Simulation summary

Ni2Co5 [C2/m, monoclinic]; r2SCAN; modulus of elasticity in shear: 95 GPa; elastic modulus: 250 GPa